DFT results

According to GGA-PBEsol, monoclinic K<sub>3</sub>Na<sub>3</sub>BiSb (No. 8) has a formation energy referenced to the P3m1 phases of K<sub>3</sub>Na<sub>3</sub>Bi<sub>2</sub> and K<sub>3</sub>Na<sub>3</sub>Sb<sub>2</sub> of 0.746 meV per atom.